PBEsol gives ω-molybdenum a density of states within about 0.2 eV of the Fermi level of 1.300 states/eV per atom and a mean Fermi velocity of 4.216 10⁵ m/s.
PBEsol gives a two-dimensional structure of vanadium tin platinum sulfide (VSn2PtS8) (+1.6% biaxial strain in its plane) a net moment of 0.08 μB/atom.
PBEsol gives AgZn3SbO6 in R-3c a volume of 12.3 Å³/atom.
PBE gives Al2AsP in P3m1 a lattice constant a of 3.964 Å, a lattice constant c of 6.512 Å, a density of 2.996 g/cm³, a mean distance to the nearest neighbour of 2.412 Å, a shortest distance from As to its first shell of neighbours of 2.451 Å and a longest distance from As to its first shell of neighbours of 2.485 Å.